DFT results

With DFT (r2SCAN), we obtain for (S8)3(AsI3) (space group R3m, #160) a net magnetization of 0.00 μ_B/atom.
With DFT (r2SCAN), we obtain for Li2PbSiO4 (space group I-42m, #121) a ρ of 5.66 g/cm3, an energy above the convex hull of competing phases of 40 meV/atom and a cohesive energy (E_coh) of 5.07 eV/atom.